Computed values

With r2SCAN on HSE06 geometries, we obtain for the complex formed by a S-for-N substitution and a Mn-for-Ga substitution in wurtzite gallium(III) nitride (charge 0, spin 5/2, about Cs symmetry, nucleus: N with 3 Ga at 1.91 Å and 1 Mn at 2.03 Å, 2.03 Å from the atom with the most spin) a C_Q(¹⁴N) of -1.65 MHz and a Voronoi spin population of the atom of 0.084 electrons.

With r2SCAN on HSE06 geometries, we obtain for the complex formed by a H interstitial defect and a Ti-for-Al substitution in wurtzite aluminium nitride (#186) (charge -1, spin 1/2, about Cs symmetry, nucleus: N with 3 Al at 1.85 to 1.87 Å and 1 Ti at 2.09 Å, 2.09 Å from the atom with the most spin) a C_Q(¹⁴N) of 0.60 MHz and a Voronoi spin population of the atom of 0.022 electrons.